DFT results

| Crystal | Case | Method | Remark | Result |
|---|---|---|---|---|
| amorphous HfO2 surface bearing 6.7 OH groups per nm² | reaction C5H7O2* + H2O → Hacac + OH* at a full inhibitor layer of acetylacetone (enol) (bound by Hacac + OH* → C5H7O2* + H2O; 3.3 per nm²), 1.19 nm² supercell, gas pressure 10 Pa | transition-state theory on rev-vdW-DF2//r²SCAN+rVV10 | r2SCAN+rVV10 missed its lab check on layers' densities and losses; a lower path may exist; one patch of a glass that a learned potential made; the loss may only thin the layer; the saddle may be that of another motion | log10 of net reaction events per site per second at 150 °C, disregarding competing reactions -13.6; log10 of net reaction events per site per second at 250 °C, disregarding competing reactions -10.9; log10 of net reaction events per site per second at 350 °C, disregarding competing reactions -8.9; log10 of net reaction events per site per second at 450 °C, disregarding competing reactions -7.5 |
| bare TiN(100) surface | reaction Ru(cymene)(chd) → Ru(chd)* + cymene* (Ru(cymene)(chd) = (1,3-cyclohexadiene)(p-cymene)ruthenium) at a full inhibitor layer of butanethiol (bound by BuSH → C4H9S* + ½ H2; 5.6 per nm²), 1.78 nm² supercell, gas pressure 10 Pa | transition-state theory on r²SCAN+rVV10 | not checked against measurements; a structure isn't fully relaxed; a surface atom is drawn up, over an unknown barrier; from a constrained structure, not a true saddle; its electronic state is in doubt; the final products' energy is unknown; the reference layer relaxed to a lower form; the top may be a constrained point on the way into the layer; with estimated vibrations | log10 of net reaction events per site per second at 150 °C, disregarding competing reactions -99.0; log10 of net reaction events per site per second at 250 °C, disregarding competing reactions -80.6; log10 of net reaction events per site per second at 350 °C, disregarding competing reactions -68.0 |